{"formula": "cubic ZrN", "case": "(001) facet, thickness t = 13.7 Å", "xc": "r2SCAN meta-GGA", "density of states within about 0.2 eV of the Fermi energy [states/eV per atom]": 0.298}
{"formula": "ZrSiC2", "sg": "P3m1", "xc": "PET-OMAD-S (machine-learned potential)", "formation enthalpy [eV per atom]": -0.04}
{"formula": "CoNiCu", "sg": "Imm2", "case": "(100) surface, 6.2 Å film", "xc": "optB88-vdW", "magnetic moment [μB/atom]": 0.78}
{"formula": "NbHf4C5", "sg": "I4/mmm", "xc": "DFT (PBEsol)", "formation enthalpy [eV per atom]": -0.96}